Computed values

DFT (LDA) run on GaAlP₂ (C2), point defect In_Al (site 2 of 3), 1 in 9 (remark: doubtful: it includes the strain energy of another functional's geometry) finished: substitution energy = 0.98 eV
rMS-RPBEl run on MnBi2S4 (I41/amd), Cd substituting for Bi, 1 in 8 (remark: doubtful) finished: net spin moment of the cell = 0.048 μB, largest spin moment on one atom = 4.147 μB